Calculated properties

formula  system  functional  remark  initial-state O 1s core-level binding energy shift relative to the O average in the defect-free film [eV]  O 1s binding energy shift in the initial-state approximation, relative to the same atom without the defect [eV]
InGaZnO4 (amorphous)  O atom (bonded to 2 In, 1 Ga and 1 Zn; 2.86 Å from the defect) at interstitial H (charge +1; as a hydroxyl; nearest metals In at 2.5 Å, In at 2.7 Å, Ga at 2.7 Å, Ga at 2.9 Å and In at 3.1 Å)  r2SCAN meta-GGA  not checked against measurements; a learned potential made the glass; without the cell's charged background, about 0.2 eV higher per unit of positive charge; with the core hole its sign may differ  0.22  0.11